At the DFT-r2SCAN level, an ordered alloy with antimony at a site fraction x = 1/16 on the silicon sublattice of silicon (Si) in Fd-3m, cubic (cell formula Si15Sb, SG F-43m, charge 0, tensile axis [111], other σ_ij = 0) shows a length of the most stretched Si–Si bond at 0% tensile strain of 2.369 angstrom, a length of the most stretched Si–Si bond at 1% tensile strain of 2.382 angstrom, a length of the most stretched Si–Si bond at 2.5% tensile strain of 2.404 angstrom, a length of the most stretched Si–Si bond at 5% tensile strain of 2.446 angstrom, a length of the most stretched Si–Si bond at 7.5% tensile strain of 2.499 angstrom and a length of the most stretched Si–Si bond at 10% tensile strain of 2.563 angstrom.

At the DFT-r2SCAN level, cobalt disilicide (CoSi2) in Fm-3m, cubic (fluorite-type structure, under a constant hydrostatic pressure of 8 GPa, in shear on (001) along [110], other stresses relaxed, stress and strain counted from the hydrostatic state) shows a length of the most stretched Si–Si bond at 0% shear strain of 2.624 angstrom, a length of the most stretched Si–Si bond at 1.4% shear strain of 2.640 angstrom, a length of the most stretched Si–Si bond at 3.5% shear strain of 2.665 angstrom, a length of the most stretched Si–Si bond at 7% shear strain of 2.712 angstrom and a length of the most stretched Si–Si bond at 10.5% shear strain of 2.767 angstrom.

According to DFT-r2SCAN, tungsten disilicide (WSi2) in I4/mmm, tetragonal (C11b, compression ∥ [110], all other σ_ij = 0) has a separation r(Si–Si) of the neighboring atoms pulled apart most under compression to 0% strain of 2.576 angstrom, a separation r(Si–Si) of the neighboring atoms pulled apart most under compression to 0.8% strain of 2.581 angstrom, a separation r(Si–Si) of the neighboring atoms pulled apart most under compression to 2% strain of 2.589 angstrom, a separation r(Si–Si) of the neighboring atoms pulled apart most under compression to 4% strain of 2.605 angstrom, a separation r(Si–Si) of the neighboring atoms pulled apart most under compression to 6% strain of 2.625 angstrom and a separation r(Si–Si) of the neighboring atoms pulled apart most under compression to 8% strain of 2.650 angstrom.